Calculations on Nb₄MoGe₃ (No. 140) with SevenNet-0 (machine-learned potential) yield a bulk modulus of 176 GPa.
Calculations on W8Mo (I4/mmm) with PET-OMat-S (machine-learned potential) yield a lowest ω_opt(Γ) (< 0 if imaginary) of 117.1 cm⁻¹.